Calculated properties

Formula, System, Method, Remark, Result
amorphous In-Ga-Zn oxide (In:Ga:Zn = 4:2:3), "O atom (bonded to 1 In, 1 Ga and 2 Zn at 1.85 to 2.33 Å), defect-free, quenched sample 3", r2SCAN with semicore states, such values missed their lab check; a learned potential made the glass, quadrupole coupling C_Q of ¹⁷O 2.09 MHz
amorphous InGaZnO_x (In/Ga/Zn molar ratio 3/1/1), "O atom (bonded to 3 In and 1 Zn at 2.06 to 2.36 Å), defect-free, quenched sample 1", r²SCAN, such values missed their lab check; a learned potential made the glass, quadrupole coupling C_Q of ¹⁷O 2.07 MHz; field-gradient asymmetry η 0.83
amorphous InGaZnO4 of low density (5.53 g/cm³), "O atom (bonded to 1 In and 2 Zn; 3.01 Å from the defect) at interstitial H (charge -1; as H on metal; nearest metals Zn at 1.6 Å, In at 2.0 Å, Zn at 3.2 Å, Zn at 3.3 Å and In at 3.7 Å)", LAK on r2SCAN geometries, such values missed their lab check; a learned potential made the glass; usually not the lowest form at this charge, quadrupole coupling C_Q of ¹⁷O 3.30 MHz
amorphous InGaZnO_x (In/Ga/Zn molar ratio 10/1/1), "O atom (bonded to 4 In; 3.18 Å from the defect) at interstitial H (charge -1; as a hydroxyl; nearest metals In at 2.4 Å, In at 2.5 Å, In at 2.6 Å, In at 2.9 Å and In at 3.1 Å)", r²SCAN, "such values missed their lab check; a learned potential made the glass; it may ionize in a larger cell; metals trap two of the electrons, and in HSE06 such forms are almost never as stable as charge +1", quadrupole coupling C_Q of ¹⁷O 2.34 MHz; field-gradient asymmetry η 0.26
amorphous In-Ga-Zn oxide (In:Ga:Zn = 2:1:1), "O atom (bonded to 2 In, 1 Ga and 1 Zn at 1.93 to 2.16 Å), defect-free, quenched sample 5", HSE06 on r2SCAN geometries, such values missed their lab check; a learned potential made the glass, quadrupole coupling C_Q of ¹⁷O 1.64 MHz
amorphous InGaZnO_x (In/Ga/Zn molar ratio 3/1/2), "O atom (bonded to 1 In, 1 Ga and 2 Zn; 2.76 Å from the defect) at an O vacancy holding one H (charge +1; as H on metal; the missing O was bonded to 2 In and 2 Zn; nearest metals Zn at 1.8 Å, In at 2.1 Å, In at 2.5 Å, Zn at 2.6 Å and In at 3.1 Å)", HSE06 on r2SCAN geometries, such values missed their lab check; a learned potential made the glass, quadrupole coupling C_Q of ¹⁷O -2.86 MHz
a-InZnO (In:Zn = 2:1), "O atom (bonded to 3 In and 1 Zn; 3.28 Å from the defect) at an O vacancy (charge 0; the missing O was bonded to 3 In and 1 Zn; nearest metals In at 1.7 Å, Zn at 1.8 Å, In at 2.2 Å, In at 3.0 Å and In at 3.3 Å)", r²SCAN, such values missed their lab check; a learned potential made the glass; it may ionize in a larger cell, quadrupole coupling C_Q of ¹⁷O -2.60 MHz; field-gradient asymmetry η 0.61
amorphous InGaZnO_x (In/Ga/Zn molar ratio 2/1/3), "O atom (bonded to 3 In and 1 Zn at 2.09 to 2.26 Å), defect-free, quenched sample 2", r2SCAN with semicore states, such values missed their lab check; a learned potential made the glass, quadrupole coupling C_Q of ¹⁷O 3.58 MHz